Calculated properties

crystal	case	theory	remark	shortest B–Ru interatomic distance involving the solute [Å]	shortest B–Al interatomic distance involving the solute [Å]	shortest B–Sc interatomic distance involving the solute [Å]	Q_Bader(B solute) [e]	Voronoi atomic volume of segregated B [Å3]
B in an interstitial site at the Al₃Sc(111)–Ru(0001) coincidence boundary	most stable site, one solute atom per 0.87 nm², matched at 3:13 surface cells, rotated by 16.1°, Ru strained by 2.7% and 2.7%	r2SCAN	an idealized interface, with no sites tried inside the Ru	2.01	2.13	2.34	-1.10	9.9